Calculations on monoclinic Nb5PdSe8 in Pm, No. 6 (far pair) with PET-OMat-S (machine-learned potential) yield a defect–defect interaction energy (negative if attractive) of -0.002 eV.
Calculations on hexagonal Bi2Hf3Pd3Sb in P-6, No. 174 with PET-OMat-S (machine-learned potential) yield a frequency of the highest optical mode at Γ in the computed cell of 202.1 cm-1.
Calculations on a neutral Hf-on-Cu antisite defect (Hf(Cu)) (13-fold site) in tetragonal Cu3Hf5 in P4/mmm, No. 123 (32-atom cell) with PBEsol yield a density of electronic states g(E) within roughly 0.4 eV on either side of the Fermi level of 0.798 states/eV per atom.
Calculations on orthorhombic Cd2F5K in Immm, No. 71 with SevenNet-0 (machine-learned potential) (remark: without LO-TO splitting) yield an ω_max(Γ) of 412 cm-1.
Calculations on a nanosheet of monoclinic Br2PtSe2 in C2/m, No. 12 (2 layers) with r²SCAN+rVV10 yield a calculated smallest direct gap of 1.170 eV.
With PBEsol, we obtain for monoclinic Cd3MgS3Se2Zn in Cm, No. 8 a calculated bandgap energy of 1.19 eV.
Calculations on the (010) surface of monoclinic As2K in C2/m, No. 12 (10.9 Å film) with HSE06 yield a valence band maximum below the vacuum level of 3.65 eV.
With r²SCAN, we obtain for tetragonal CoMnSn4 in I422, No. 97 a density of electronic states g(E) within roughly 0.2 eV on either side of the Fermi level of 0.560 states/eV per atom, a spin polarization P close to the Fermi level of -20.82 % and a largest atomic spin magnetic moment of 3.457 μB.
With PBEsol, we obtain for a thin film exposing the (110) face of cadmium(II) oxide (about 11 Å thick, with Mg for the outermost Cd) a calculated smallest direct gap of 1.264 eV.
Experiment gives ZnTe (cubic, F-43m) a band gap of 2.2 eV (298 K). Calculations on rhombohedral zinc telluride in R-3m, No. 166 with sX-LDA yield a calculated bandgap energy of 1.48 eV.
Calculations on the (001) surface of SnGeO4 in Pmmm (9.8 Å film) with r²SCAN yield a valence band maximum below the vacuum level of 6.99 eV.
With r²SCAN+D3(BJ)-ATM, we obtain for the (10-10) surface of CdZn2S3 in P31m (5.8 Å film) an electron affinity χ of 3.45 eV.
With SevenNet-l3i5 (machine-learned potential), we obtain for C on the B site (C(B)) (next to 4 Ru) in tetragonal B4Ca2CoRu3 in P-4m2, No. 115 (1 in 16) an energy of substitution of 0.78 eV.
Calculations on the neutral Li interstitial (Li(i)) in monoclinic C5GeSi4 in C2, No. 5 (40-atom cell, from the pure elements) with rev-vdW-DF2 (remark: doubtful: it includes the strain energy of another functional's geometry) yield an energy of formation of 2.09 eV.
With HISS, we obtain for the (11-20) surface of rhombohedral AsPSc2 in R-3m, No. 166 (9.4 Å film) (remark: doubtful: it includes the strain energy of another functional's geometry) a surface energy σ of 1.68 J m-2.
Calculations on the (010) surface of orthorhombic Br3KTl2 in Immm, No. 71 (9.8 Å film) with HSE06 yield a valence band maximum below the vacuum level of 6.08 eV.
With r²SCAN, we obtain for the (100) surface of orthorhombic BaCaCdSb2 in Cmc21, No. 36 (9.4 Å film) a surface energy σ of 0.71 J m-2.
Calculations on monoclinic Al4As2GaSb3 in Cm, No. 8 with PBEsol (remark: without LO-TO splitting) yield an ω_max(Γ) of 344 cm-1.
With AM05, we obtain for Co on the Mn site (Co(Mn)) in tetragonal Ga3Ir4Mn in I4/mmm, No. 139 (1 in 4) a density of electronic states g(E) within roughly 0.4 eV on either side of the Fermi level of 0.417 states/eV per atom, a spin polarization P close to the Fermi level of 9.64 %, a M_tot per cell of 15.92 μB and a largest atomic spin magnetic moment of 3.568 μB.
With r²SCAN, we obtain for NaCoF3 in Cmcm a calculated largest energy gap near the Fermi level of 1.477 eV and a calculated ε(lowest unoccupied) − ε(highest occupied) of 1.477 eV.
Calculations on the (11-20) surface of trigonal Na2P2Th in P-3m1, No. 164 (10.9 Å film) with HSE06 yield a surface energy σ of 0.87 J m-2.
Calculations on orthorhombic Al5AsSb4 in Imm2, No. 44 with HSE06 yield a calculated bandgap energy of 1.57 eV.
With r²SCAN, we obtain for a neutral Al vacancy (V(Al)) (next to 8 Ru) in orthorhombic Al8CoRu7 in Cmmm, No. 65 (32-atom cell) a mean radial displacement of the defect's first coordination shell (positive outward) of -0.073 Å and a maximum host-atom displacement Δr_max of 0.096 Å.
With PBEsol, we obtain for Nb on the Si site (Nb(Si)) in high-pressure clinoenstatite (magnesium metasilicate) in C2/c, No. 15 (1 in 8) an energy of substitution of 2.74 eV.